{"formula": "Sc₂ZrN", "sg": "Immm", "xc": "r²SCAN", "electronic density of states near the Fermi level (within about 0.2 eV) [states/eV per atom]": 0.824, "Fermi-surface average of vF [10⁵ m/s]": 2.806, "direction-averaged ωp [eV]": 3.345, "directionally averaged resistivity–mean free path product [10⁻¹⁶ Ω m²]": 15.03}
{"formula": "Ba₂CuAg₃O₄", "sg": "C2/m", "xc": "HSE06", "density ρ [g/cm³]": 6.584, "average nearest-neighbour interatomic distance [Å]": 2.094, "cell parameter a [Å]": 11.87, "unit-cell parameter b [Å]": 6.014, "unit-cell edge length c [Å]": 5.781, "conventional-cell β [°]": 117.5}
{"formula": "PdIn₂", "sg": "Fm3̄m", "xc": "TM", "mean atomic volume [Å³ per atom]": 21.4}
{"formula": "MgTi₂Cr", "sg": "P4/mmm", "xc": "PBEsol", "elastic Debye temperature θD [K]": 326.8}